Compound & System & Functional & Remark & Result \\
\hline
SiHMe3 adsorbed on amorphous Si3N4 with 4.3 NH2 and 4.3 NH per nm² & coverage 0.86 per nm², intact & r²SCAN+rVV10 & not checked against measurements; one small patch, and a learned potential made the glass; the surface is metastable, as it has a lower form; at best metastable, as a reacted form is lower in r2SCAN+rVV10 & adsorption energy (negative if bound) -0.46 eV \\
SiF3 adsorbed on bare Cu(111) & coverage 1.14 per nm², intact & r²SCAN+rVV10 & this method missed its lab check & adsorption energy (negative if bound) -2.50 eV \\
Ru(CH3)Cp(CO)2 adsorbed on Ru(0001) & - & optB88-vdW//rev-vdW-DF2 & the same calculation in rev-vdW-DF2 missed its lab check & adsorption energy (negative if bound) -2.64 eV; formation energy (against Ru(s), CH4(g), H2O(g) and H2(g)) 7.66 eV \\
SiHCl₃/α-quartz SiO₂(0001), geminal silanol density 9.7 nm⁻² & coverage 0.70 per nm², intact & r²SCAN+rVV10 & this method missed its lab check & adsorption energy (negative if bound) -0.37 eV \\
SiMe3(OMe) adsorbed on Si(100)-(2×1), with one OH and one H on each dimer, and every OH on the same side of the row & coverage 0.85 per nm², intact & r²SCAN+rVV10 & not checked against measurements & adsorption energy (negative if bound) -0.71 eV \\
HNEtMe adsorbed on fluorinated α-Al2O3(0001), with 15.3 bridging F per nm² & coverage 0.73 per nm², intact & RPBE-D3//r²SCAN+rVV10 & not checked against measurements & adsorption energy (negative if bound) -0.35 eV \\
HCl adsorbed on the hydroxylated (110) surface of rutile SnO₂ carrying 4.7 terminal and 4.7 bridging OH per nm² & coverage 0.78 per nm², intact & ωB97M-V//r²SCAN+rVV10 & not checked against measurements; depends on the slab's thickness; at best metastable, as a reacted form is lower in r2SCAN+rVV10 & adsorption energy (negative if bound) -0.40 eV \\
atomic O adsorbed on TiN(111), with a full layer of O in the places of the next N, and H on one O in three & coverage 1.08 per nm² & RPA@PBEsol//r²SCAN+rVV10 & not checked against measurements; an idealized termination; a bond of the surface opens & adsorption energy (negative if bound) -5.38 eV \\